Calculated properties

Task: estimate the hybrid DFT (HSE06) result for the hydrogen-oxygen pair (H_i–O_i) in alpha-quartz silicon dioxide (μ_tot(q = +1) = 0 μB, μ_tot(q = 0) = 1 μB, q = 0 in a metastable atomic configuration) (remark: a lower electronic state was found; one vibration describes it poorly; such values missed their lab check).
Answer: Huang Rhys factor (charge +1, from the geometry of charge 0) 65, effective phonon energy (charge +1, along the +1/0 configuration coordinate) 47 meV, Huang Rhys factor (charge 0, from the geometry of charge +1) 130 and effective phonon energy (charge 0, along the +1/0 configuration coordinate) 38 meV

Q: What does hybrid DFT (HSE06) give for ruthenium incorporated on the aluminum sublattice (Ru_Al) in alpha-aluminium oxide (No. 167) (μ_tot(q = -3) = 2 μB, μ_tot(q = -4) = 1 μB, q = -3 in a metastable atomic configuration) (remark: one charge is never the lowest (negative U); an unsure charge correction; one vibration describes it poorly; from an extrapolated curve; such values missed their lab check)?
A: The Huang Rhys factor (charge -4, from the geometry of charge -3) is 49.

Q: What does DD-r²SCAN give for a substitutional niobium atom (Nb_Si) in diamond cubic elemental silicon (total magnetization (μB): 0 for q = +1, 1 for q = 0) (remark: one vibration describes it poorly; such values missed their lab check)?
A: The Huang Rhys factor (charge +1, from the geometry of charge 0) is 18, the effective phonon energy (charge +1, along the +1/0 configuration coordinate) is 17 meV, the Huang Rhys factor (charge 0, from the geometry of charge +1) is 25, the effective phonon energy (charge 0, along the +1/0 configuration coordinate) is 14 meV and the emission width at 0 K (electron capture at charge +1) is 0.03 eV.

Task: estimate the HISS result for phosphorus incorporated on the oxygen sublattice (P_O) in rock-salt magnesia (total magnetization (μB): 1 for q = +2, 2 for q = +1) (remark: one charge is never the lowest (negative U); a lower electronic state was found; one vibration describes it poorly; such values missed their lab check).
Answer: Huang Rhys factor (charge +2, from the geometry of charge +1) 27, effective phonon energy (charge +2, along the +2/+1 configuration coordinate) 75 meV, Huang Rhys factor (charge +1, from the geometry of charge +2) 88, effective phonon energy (charge +1, along the +2/+1 configuration coordinate) 38 meV and emission width at 0 K (electron capture at charge +2) 0.70 eV